Q: What does DFT (r2SCAN) give for Na2AcYSe4 in P2/m?
A: The V/N is 28.2 Å³ per atom.

Task: estimate the PBEsol+D3 result for tetragonal Al4NP3 in #115.
Answer: electron effective mass 0.24 mₑ

Task: estimate the DFT (r2SCAN) result for tetragonal Zr2CuSn in #123 (remark: without LO-TO splitting).
Answer: highest-frequency Γ mode without LO–TO splitting 244 cm⁻¹

Task: estimate the DFT (PBEsol) result for chalcopyrite CdSiAs2 in I-42d (+2% biaxial strain in the (100) plane, other dimensions held).
Answer: lowest zone-center optical phonon frequency (negative if imaginary) 48.95 cm⁻¹